Calculated properties

compound & space group & system & functional & result \\
\hline
ordered Zr$_{0.5}$Ti$_{0.5}$Ir$_2$Zn & P4/mmm & - & r²SCAN & ρ 14.52 g cm⁻³; E$_{hull}$ (compound itself excluded from the hull) 7 meV atom⁻¹; cohesive energy of the solid 5.99 eV/atom; DOS at the Fermi level 0.08 per eV per atom \\
HfGe$_4$S$_6$ & P$\bar{1}$ & - & an optimally tuned hybrid (PBE-based) & tuned SR EXX fraction 24.1 %; mean-square spread of the Wannier orbital chosen for optimal tuning 3.89 Å² \\
In$_4$Se$_3$ (100) surface & Pnnm & - & r²SCAN & ionization potential (IP) 5.1 eV \\
CuMg$_4$O$_5$ & P$\bar{1}$ & - & r²SCAN+U+rVV10 & ρ 4.31 g cm⁻³ \\
CdZn$_2$O$_3$ & Cmc2$_1$ & - & HSE06+D3 & calculated VBM–CBM gap 1.9 eV \\
CoNiP$_4$ & C2/m & no spin & r²SCAN & average volume per atom 13 Å³/atom \\
Mg$_2$TaN$_2$ & P6$_3$/mmc & - & r²SCAN+rVV10 & ρ 6.88 g cm⁻³; E$_{hull}$ (compound itself excluded from the hull) 99 meV atom⁻¹; cohesive energy of the solid 5.36 eV/atom; DOS at the Fermi level 0.26 per eV per atom \\
YGe$_3$ (111) surface & Cmcm & - & r²SCAN+rVV10 & γ$_{surf}$ 1.2 J m-2 \\